amorphous ZrB$_{2}$ with one added Nb atom, initially placed in the largest voids and relaxed, averaged over sites / PBEsol on r2SCAN geometries (remark: not checked against measurements; a learned potential made the glass) / solution energy (against bulk Nb) 0.26 eV
wurtzite AlN (space group P63mc), Be on Al's site next to Hf on Al's site, charge -1, spin 1/2, about C1 symmetry, nucleus: Al with 4 N at 1.87 to 1.92 Å, 2.97 Å from the atom with the most spin / PBEsol on HSE06 geometries / quadrupole coupling eQVzz/h of ²⁷Al 2.64 MHz / net spin on the atom (in its Voronoi cell) 0.081 electrons
amorphous In-Ga oxide (In:Ga = 3:1), In atom (bonded to 6 O and 1 H; to 6 O without the defect; 2.43 Å from the defect) at interstitial H (charge -1; as H on metal; nearest metals In at 2.0 Å, In at 2.1 Å, In at 2.1 Å, In at 2.4 Å and In at 4.0 Å) / DFT-r2SCAN (remark: such values missed their lab check, which had only other elements; a learned potential made the glass; usually not the lowest form at this charge) / quadrupole coupling C_Q of ¹¹⁵In -206 MHz / field-gradient asymmetry η 0.32
reaction Cu(hfac)* → Cu* + hfac* on Al/Cu-terminated θ-CuAl2(101), hfac: hexafluoroacetylacetonate / harmonic transition-state theory on RPBE//rev-vdW-DF2 (remark: the surface itself rearranges; the saddle has no imaginary mode on a rigid slab; the barrier may be far too high, as the path may not begin at the reactant's lowest pose) / log10 of the backward rate constant in s⁻¹ (300 °C, per site at unit coverages) 13.1
amorphous GeSe network, one N2 molecule, guest stationary in the most stable position of one cell, its centre 2.87 Å from the nearest atom of the empty glass, nearest guest–host pair N–Ge at 3.07 Å / r2SCAN+rVV10 (remark: a learned potential made the glass) / harmonic wavenumber of the guest with the glass held still (highest mode) 2430 cm-1 / harmonic wavenumber of the guest with the glass held still (2nd highest mode) 200 cm-1 / harmonic wavenumber of the guest with the glass held still (3rd highest mode) 160 cm-1 / harmonic wavenumber of the guest with the glass held still (4th highest mode) 140 cm-1 / harmonic wavenumber of the guest with the glass held still (5th highest mode) 110 cm-1 / harmonic wavenumber of the guest with the glass held still (6th highest mode) 100 cm-1
In-Ga-Zn oxide (amorphous, 1:4:1 metal atomic ratio), hydroxyl's O at an O vacancy holding two H (charge +2) / r2SCAN ΔSCF (remark: a learned potential made the glass; some sites aren't minima in HSE06; some sites include a lasting rearrangement of the glass) / scatter (1σ) of the core-level O 1s binding-energy shift (over 9 sites) 0.35 eV
reaction Hf(CpH)Cl* → HfCl* + CpH* on Hf/N-terminated HfN(100) / optB88-vdW//rev-vdW-DF2 (remark: the same calculation in rev-vdW-DF2 missed its lab check; DFT didn't follow the whole path) / activation barrier from the adsorbed reactant 1.39 eV
Pt (space group Fm-3m), Ni on Pt's site next to a vacancy of Pt, in the lowest form on its migration path / DFT-PBEsol (remark: a rival form or path lies close; this method missed its lab check) / lowest principal value of the elastic dipole (positive if it expands the crystal) -19.1 eV / middle principal value of the elastic dipole (positive if it expands the crystal) -19.0 eV / highest principal value of the elastic dipole (positive if it expands the crystal) -19.0 eV
Si–N bond cleavage by aqueous H$_{2}$PO$_{4}$⁻ in the silicon nitride cluster model Si(NH$_{2}$)$_{2}$F-N(SiH$_{3}$)$_{2}$, associative pathway, 3 additional explicit waters, etchant concentration 1 mol/L / r2SCAN-D4/SMD//B3LYP-D4 (remark: this method missed its lab check; probably overstates the barrier, as another protonated group would leave first; ωB97M-V's Si-N barriers are far below those from measured etch rates) / Gibbs energy barrier at 25 °C (largest rise from the reactants or any minimum reached first) 42.3 kJ/mol / log10 of the Eyring rate per bond in s⁻¹ (25 °C, 1 mol/L of etchant) 5.4
tungsten (space group Pm$\bar{3}$n, no. 223), interstitial iodine, preferred site, I with 9 neighboring W, host W displaced from regular lattice positions / DFT-r2SCAN / Bader charge of I -0.68 e / Bader volume of I 18.4 Å³
monoclinic arsenic triselenide, interstitial chromium, using elemental reference phases for the atomic chemical potentials / rev-vdW-DF2 with HSE06 band edges (remark: a lower state may be missing; not checked against measurements) / formation energy with Fermi level in mid gap 0.37 eV / most stable charge with Fermi level in mid gap 2 e
niobium diboride (space group P6/mmm, no. 191), O bound to the Nb vacancy, O adjacent to 2 B / DFT-r2SCAN (remark: the real crystal is probably full of vacancies, unlike this ideal one) / shortest O-B distance 1.44 Å / distance of O from the nearest ideal B site (an occupied one) 1.37 Å / distance of O from the nearest vacated Nb site 1.4 Å
gaseous SO2, name: sulfur dioxide / binary-encounter-Bethe (BEB) theory on G0W0 levels//ωB97X-D3(BJ) (remark: not checked against measurements) / total electron-impact ionization cross section at 200 eV 4.78 Å² / total electron-impact ionization cross section at 500 eV 2.97 Å² / total electron-impact ionization cross section at 1000 eV 1.84 Å²
amorphous In-Ga-Zn oxide (In:Ga:Zn = 3:2:1), O atom (bonded to 2 In and 2 Ga; 2.65 Å from the defect) at an O vacancy holding one H (charge +1; as H on metal; the missing O was bonded to 1 In, 1 Ga and 2 Zn; nearest metals In at 2.0 Å, Zn at 2.1 Å, Zn at 2.3 Å, Ga at 2.5 Å and In at 3.6 Å) / LAK on r2SCAN geometries (remark: such values missed their lab check; a learned potential made the glass; includes a lasting rearrangement of the glass) / quadrupole coupling C_Q of ¹⁷O 4.62 MHz
single Pt adatom on 1.5% biaxially tensile-strained Al(111) / transition-state theory on r2SCAN+rVV10 (remark: not checked against measurements; the adatom is metastable, as it's lower once it enters or rearranges the surface; the prefactor is assumed, and may be tenfold off; only a scale, as the barrier is under 3 kT) / rate per path of hopping in the easiest direction (25 °C) 3.4e+11 s⁻¹ / rate per path of hopping in the easiest direction (100 °C) 7.5e+11 s⁻¹ / rate per path of hopping in the easiest direction (250 °C) 2.1e+12 s⁻¹ / rate per path of hopping in the easiest direction (400 °C) 3.8e+12 s⁻¹
monoclinic HfO2 (space group P21/c), W on Hf's site next to Zr on Hf's site, charge 0, spin 1, about C1 symmetry, nucleus: Hf with 7 O at 2.04 to 2.25 Å, 3.42 Å from the atom with the most spin / r2SCAN on HSE06 geometries (remark: hardly checked against measurements for such a metal; the isotropic part lacks core polarization) / isotropic ¹⁷⁷Hf hyperfine coupling a 8.21 MHz / axial ¹⁷⁷Hf hyperfine coupling b (A∥ = a + 2b) 0.24 MHz